DFT results

## rhombohedral ordered CdS₀.₂Se₀.₂Te₀.₆ (No. 160), (0001) biaxial strain, ε = +4.5%
r2SCAN results
total energy per atom referenced to zero strain: 27.98 meV per atom
mean in-plane stress σ_∥ (positive = tensile): 3.120 GPa

## hexagonal MnB₂ (manganese diboride) (No. 191), uniaxial strain ∥ [0001]: +2.4%, transverse dimensions constant
MACE-MPA-0 (machine-learned potential) results
total energy per atom referenced to zero strain: 3.120 meV per atom
uniaxial stress σ (positive in tension): 5.550 GPa